Computed values

Within HSE06 (partly with r²SCAN force constants) + T-matrix and Boltzmann transport, the Ta_C defect in 3C-CSi (space group F-43m) (defect charge +3, off-center Ta resembling an interstitial next to a vacancy, scattering by free carriers excluded, 1e20 defects per cm³) (remark: the same calculation in r2SCAN missed its lab check on dopants that give free carriers) is found to have a mean phonon-defect scattering rate from the mass change alone (2 THz) of 3.8 ns⁻¹, a mean phonon-defect scattering rate from the mass change alone (3 THz) of 47 ns⁻¹, a mean phonon-defect scattering rate from the mass change alone (4 THz) of 670 ns⁻¹, a mean phonon-defect scattering rate from the mass change alone (6 THz) of 150 ns⁻¹, a mean phonon-defect scattering rate from the mass change alone (8 THz) of 68 ns⁻¹ and a mean phonon-defect scattering rate from the mass change alone (12 THz) of 78 ns⁻¹.